| crystal | symmetry | case | method | remark | result |
|---|---|---|---|---|---|
| the gas-phase oxidative addition PtCl2(CO) + N2H4 → Pt(NH2)2Cl2(CO) | - | - | ωB97X-D3(BJ) | - | Hirshfeld charge on the Pt in the first reactant 0.41 e; N-N distance (reacting bond in the second reactant) 1.42 Å; N-N Mayer bond order (reacting bond in the second reactant) 1.08; Hirshfeld charge on the N at the reaction site in the second reactant -0.23 e |
| bare Si(001)-(2×1) surface, biaxial strain +3.0% | - | reaction P (adatom) + Si (top layer) → P (top layer) + Si (adatom) (incorporation of an adatom), 2.51 nm² cell | r2SCAN+rVV10 | a bare dimer is flat rather than buckled in some state; its electronic state is in doubt; on this stretched face a flat dimer may be lower | mean length of the P atom's bonds to the host (in the top layer) 2.32 Å |
| ZnInGaO4 (indium gallium zinc oxide) | R3m | Re dopant on a Zn site (Re_Zn) | DD-RSH-CAM | this charge state isn't settled | distance from the Re atom to its nearest neighbour, O (charge +2) 1.86 Å; displacement of the Re atom from the lattice site (charge +2) 0.19 Å |
| Ru(0001) with one hcp-bound O atom per four top-layer Ru atoms (2×2 periodicity) | - | In atom (bonded to 3 Cl, and to 3 Ru of the surface) of intact adsorbed InCl3, coverage 0.99 per nm² | r2SCAN ΔSCF on r2SCAN+rVV10 geometries | not checked against measurements; partly dissociated, with a bond stretched by over 18%; at best metastable, as a reacted form is lower | core-level In 3d5/2 binding-energy shift (relative to In bonded to 3 Cl in gaseous InCl3, after adding the adsorbate-free surface's work function) -3.85 eV; initial-state part of the In 3d5/2 shift (relative to In bonded to 3 Cl in gaseous InCl3, after adding the adsorbate-free surface's work function) -0.85 eV; final-state (screening) part of the In 3d5/2 shift (relative to In bonded to 3 Cl in gaseous InCl3, after adding the adsorbate-free surface's work function) -3.00 eV |
| third transition state in the aqueous cleavage of the Si-O bond of Si(OSiH3)(OH)2-OSiH3 (a cluster model of SiO2) by water (helped by H2SO4) | - | 3 further explicit waters, etchant at 1 mol/L, its parts already together, associative path; at this point: Si-O breaks and H transfer | ωB97M-V/SMD//B3LYP-D4 | - | Si-O Wiberg bond order (bond to the leaving group) 0.20; intrinsic atomic orbital charge on the central Si 1.91 e; intrinsic atomic orbital charge on the leaving O -0.87 e |
| clean Mo(110) surface | - | reaction Ta(NMe2)5 → Ta(NMe2)4* + NMe2* (Ta(NMe2)5 = pentakis(dimethylamido)tantalum), 1.12 nm² cell | optB88-vdW//r2SCAN+rVV10 | r2SCAN+rVV10 missed its lab check on barriers; the adsorbed molecule has a nearly broken bond; the saddle covers only part of the step | activation barrier (from the adsorbed state) 1.00 eV |
| CH3Cl(ads) → CH3(ads) + Cl(ads) on the Co(0001) surface | - | - | harmonic transition-state theory on optB88-vdW//rev-vdW-DF2 | the same calculation in rev-vdW-DF2 missed its lab check on barriers | log10 of the forward rate constant in s⁻¹ (200 °C) 9.1; log10 of the forward rate constant in s⁻¹ (300 °C) 9.9; log10 of the forward rate constant in s⁻¹ (400 °C) 10.5; log10 of the backward rate constant in s⁻¹ (300 °C, per site at unit coverages) -3.2; log10 of the reaction probability per collision from the gas (300 °C) -1.0 |
| Ti(CH3NCH2)(N(CH3)2)3 adsorbed on Al-terminated γ-TiAl(110) | - | - | rev-vdW-DF2 | - | net Bader charge on the adsorbate -2.07 e; work function change on adsorption (one adsorbate per 1.83 nm²) -0.74 eV; highest harmonic wavenumber of the adsorbate 3064 cm-1 |
| m-hafnium oxide | - | interstitial H (H_i), charge +1, no free-carrier scattering, 1e20 defects/cm³, averaged over directions | r2SCAN + T-matrix and Boltzmann transport | this method missed its lab check on dopants that give free carriers; the defect's scattering is probably a little low; the host's anharmonic force constants fit less well than usual | lattice thermal conductivity at 300 K (with only the defect's force-constant change, as if it had no mass) 12.5 W/(m K) |
| RuCl(CO)2 on Ru/Si-terminated RuSi(110) (CsCl prototype) | - | - | rev-vdW-DF2 | this method missed its lab check | formation energy (against Ru(s), CH4(g), H2O(g), HCl(g) and H2(g)) 2.04 eV |
| amorphous hydrogenated silicon with 10 at.% hydrogen content (simulated as H12Si108) | - | reaction Si-H + HF → Si-F + H2 of one molecule with one Si-H bond, at one 1.5 Å bond picked as typical, with the attacked Si bonded to H at 1.50, Si at 2.30, Si at 2.30 and Si at 2.36 Å, and the leaving H to 1 Si | PBE0-D3(BJ) on r2SCAN+rVV10 geometries | the same calculation in r2SCAN+rVV10 missed its lab check on reaction energies; a learned potential made the glass; some cells of the glass have a lower form | reaction energy (from the free gas and the empty glass, with the by-product removed to the gas, negative if favourable) -0.79 eV |
| (101) face of alpha-cristobalite SiO2 carrying 4.9 hydroxyls per square nanometre as single silanols | - | surface O atom (bonded to H and Si, and to Mg of the adsorbate; 0.1 Å above the adsorbate-free surface's top heavy atom) beside intact adsorbed Mg(EtCp)2, coverage 0.61 per nm² | r2SCAN+rVV10 | - | bond length O-H 0.97 Å; bond length O-Si 1.65 Å; bond length O-Mg (to the adsorbate) 2.22 Å |